First-principles data

Q: What does r²SCAN give for the (100) surface of WRhPt (I4mm) (5.5 Å film)?
A: The DOS within ~0.2 eV of EF is 1.109 states/eV per atom.

Q: What does OFR2 give for the (110) surface plane of Nb₂Ni₂GeSi (Pmc2₁) (9.8 Å film)?
A: The DOS within ~0.2 eV of EF is 0.753 states/eV per atom.

Task: estimate the HSE result for the (101) surface plane of TiNb₄Ge₃ (I4/mcm) (11.2 Å film).
Answer: DOS within ~0.2 eV of EF 0.411 states/eV per atom

Q: What does BEEF-vdW give for Fe2CoB2 (P4/mbm)?
A: The DOS within ~0.2 eV of EF is 0.854 states/eV per atom, the spin polarization P close to the Fermi level is -28.70 % and the maximum atom-resolved spin moment is 1.753 μB.